Computed values

Within a mean-field microkinetic model on r²SCAN+rVV10//rev-vdW-DF2 (worse than guessing on published processes), thermal ALD of W on W(110) from WH2Cp2, then CH3CH(CH3)OH (doses: 10 Pa for 2 s then 100 Pa for 10 s, with 5 s purges) (remark: this model missed its lab check; the precursor already loosens a ligand as it lands; the model has no sink for the precursor's carbon, so any that stays limits growth; no growth of W, with solid C favoured; that may be false, as this functional puts deposition too far uphill) is found to have a net W growth per cycle at 100 °C of 0.00 atoms/nm², a net W growth per cycle at 200 °C of 0.00 atoms/nm², a net W growth per cycle at 300 °C of 0.00 atoms/nm² and a net W growth per cycle at 400 °C of 0.00 atoms/nm².